Simulation summary

Task: estimate the the Bethe-Salpeter equation (on r2SCAN's bands) result for paraelectric NbLiO$_3$ in R$\bar{3}$c.
Answer: Bethe-Salpeter binding energy E$_b$ of the first singlet exciton 0.430 eV, singlet–triplet energy gap ΔE$_{ST}$ 45.4 meV, f$_{osc}$ (first bright exciton, optimal polarization) 0.7 per nm³, total oscillator strength per unit volume of the lowest-energy bright exciton 0.48 per nm³, offset above S$_1$ of the lowest singlet exciton that is not optically dark 157 meV and energy of the first bright exciton relative to the lowest singlet 157 meV

Q: What does r2SCAN give for a (0001) slab of 1T-Ta$_2$CS$_2$?
A: The surface energy γ is 0.04 J/m².

Q: What does r2SCAN+rVV10 give for a (100) slab of ThSrAsP in I4$_1$md?
A: The surface energy γ is 0.75 J/m².

Q: What does HSE06 give for ScAuTe$_2$ in R3m?
A: The calculated minimum direct band gap is 1.54 eV, the mass per unit volume is 7.13 g/cc and the formation energy with respect to competing phases is 48 meV/atom.

Q: What does HSE06 give for W$_3$Gd$_2$O$_{12}$ in Ia$\bar{3}$d (remark: the magnetic order is undecided)?
A: The largest site-resolved magnetic moment is 6.88 μ_B, the magnetization is 0.00 T and the energy by which FM order is favored over the best competing order is 0.0 meV per magnetic atom.

Q: What does an optimally tuned hybrid (PBE-based, with a spin-orbit correction) give for Mo$_2$ZrO$_8$ in C2/m?
A: The calculated direct–fundamental bandgap difference (optimally tuned hybrid functional) is 0.02 eV.

Task: estimate the r2SCAN result for Zn$_3$Hg$_3$Cs$_4$Si$_2$Se$_{12}$ in C2/c.
Answer: magnetization M 0.00 μB/atom

Q: What does r2SCAN+rVV10 give for WGaSe$_3$ in P3?
A: The mass per unit volume is 7.09 g/cc.

Q: What does r2SCAN+U give for Ni$_3$BaK$_2$O$_6$ in P$\bar{1}$?
A: The magnetization M is 0.00 μB/atom.

Task: estimate the HSE06 result for In$_2$HgSe$_2$ in P$\bar{3}$m1.
Answer: calculated band-gap energy 1.07 eV

Q: What does r2SCAN give for a (0001) slab of LiSiC in P6$_3$/mmc?
A: The surface energy γ is 0.24 J/m².

Task: estimate the r2SCAN result for Ta$_2$LuN$_2$ in R$\bar{3}$m.
Answer: mass per unit volume 14.35 g/cc, formation energy with respect to competing phases 63 meV/atom, cohesion energy 7.35 eV atom⁻¹ and D(E$_F$) 0.31 per eV per atom

Task: estimate the r2SCAN result for OsRuLaB$_2$ in F222.
Answer: bulk elastic modulus 187 GPa

Q: What does r2SCAN give for a (111) slab of Hf$_2$BN in Cmcm?
A: The workfunction is 3.19 eV.

Task: estimate the r2SCAN result for NbTeS$_4$ in P2$_1$/c.
Answer: smallest unscreened plasma frequency for any polarisation direction 0.46 eV, maximum plasma frequency over all directions 5.08 eV, plasma frequency for light polarized along a 0.70 eV, b-axis plasma frequency 3.56 eV, plasma frequency ω$_p$ along c 5.08 eV and r.m.s. velocity on the Fermi surface 8.76 10⁵ m/s

Task: estimate the r2SCAN+rVV10 result for a (001) slab of TaSe$_3$ in P2$_1$/m.
Answer: surface energy γ 0.32 J/m²